La4SnP2 in Cmcm
functional: r2SCAN+rVV10
Drude plasma frequency: 1.84 eV
Fermi velocity vF (rms): 2.79 ×10⁵ m/s
ρλ: 43.6 ×10⁻¹⁶ Ω m²
ħω_p,min: 0.57 eV
largest intraband plasma frequency: 2.39 eV
best-axis ρλ: 25.0 ×10⁻¹⁶ Ω m²

monoclinic LaTaO4 in P21/c, interstitial O, in the growth that favours it most
functional: r2SCAN with HSE06 band edges
remark: further charges may be stable
formation energy at the VBM for charge state +4: -1.55 eV
formation energy at the VBM for charge state +3: -0.58 eV
formation energy at the VBM for charge state +2: 0.14 eV
formation energy at the VBM for charge state +1: 1.05 eV

C19H16ClNO in P-1
functional: r2SCAN+rVV10 shifted to the HSE06 gap
Abbe coefficient: 5.7

SrSn3Se4 in Pm
functional: r2SCAN with spin–orbit coupling
remark: The undoped crystal's own electrons and holes change the coefficient by 10 μV/K or more up to 10¹⁸ per cm³ at 900 K, and the second set's often at heavier doping and lower temperature too. Those values hang on the gap, and on giving electrons and holes the same relaxation time. r2SCAN usually makes a gap too narrow. HSE06 gives these bands a gap of 0.83 eV
intrinsic conductivity per relaxation time σ/τ at room temperature along the least conductive axis: 8.3e-07 ×10¹⁸ per Ω m s

corundum Al2O3 in #167, iron hopping between interstitial positions, charge state +2
functional: DFT (r2SCAN)
remark: only the highest hops were relaxed with spin polarisation; At the saddle of hop 2, ⟨S²⟩ is above 1, so a quintet or higher spin is mixed in too; At the saddle of hop 2 the triplet is lower still, by 0.19 eV, so the defect may change its spin there; The program's test found that the saddle of hop 2 is a crossing of two electronic states; At the saddle of hop 5, ⟨S²⟩ is above 1, so a quintet or higher spin is mixed in too; At the saddle of hop 5 the triplet is lower still, by 0.14 eV, so the defect may change its spin there; If the spin changes on the way, to 4 unpaired electrons, the barrier in r2SCAN could be as low as 3.06 eV; If the spin changes on the way, to 2 unpaired electrons, the barrier in r2SCAN in the smaller cell could be as low as 3.61 eV
migration energy barrier E_mig (for transport at least along [0 0 1]): 4.33 eV

Cu2 In2 S3 Te1 in #5, tin-for-indium substitution (Sn(In))
functional: DD-RSH-CAM
remark: further charges may be stable
transition level (+/−) above Ev: 1.14 eV
transition level (+/−) below Ec: 0.20 eV

La6Mg2CoRu in Fm-3m
functional: DFT (r2SCAN)
electric field gradient Vzz at Co: 0.00 ×10²¹ V/m²

Ag1 Au4 Mg2 Zn1 in #123
functional: DFT (r2SCAN)
electric field gradient Vzz at Au: 3.80 ×10²¹ V/m²
EFG asymmetry parameter η at the Au site: 0.63
Au quadrupolar coupling constant CQ (absolute value): 50.3 MHz
highest ν_NQR(Au): 26.8 MHz

Ag2 Au1 F6 Zn1 in #2
functional: DFT (r2SCAN)
electric field gradient Vzz at Au: -6.75 ×10²¹ V/m²
EFG asymmetry parameter η at the Au site: 0.23
Au quadrupolar coupling constant CQ (absolute value): 89.3 MHz
highest ν_NQR(Au): 45.0 MHz

C1 Cl6 Gd4 in #55
functional: DFT (r2SCAN)
TCW: 261 K

Ba2 Ca1 O6 W1 in #87, calcium-on-tungsten antisite defect (Ca(W)), growth conditions most conducive to defect formation
functional: r2SCAN with HSE06 band edges
formation energy at the VBM for charge state -1: 6.43 eV
formation energy at the VBM for charge state -2: 8.28 eV
formation energy at the VBM for charge state -4: 12.72 eV

Pt2 Ru1 V1 in #59
functional: r2SCAN with spin–orbit coupling
orbital moment of Ru for c-axis magnetisation: 0.034 Bohr magnetons
orbital moment of Pt for c-axis magnetisation: 0.044 Bohr magnetons
μ_orb of Ru (spins ∥ b): 0.055 Bohr magnetons
μ_orb of Pt (spins ∥ b): 0.031 Bohr magnetons